HSE06 run on FeCo₃Si₂ (C2/m) (remark: doubtful) finished: calculated band-gap energy = 0.0 eV
GW (G₀W₀@r2SCAN) run on Li₂MgI₄ (P2/m) finished: calculated band-gap energy = 4.4 eV
HSE06 run on YRhP (I4₁md) finished: heat of formation = -1.5 eV per atom
r2SCAN run on NiAs-type niobium monosulfide, optimized from the NiAs prototype finished: Debye temperature derived from elastic moduli = 528.1 K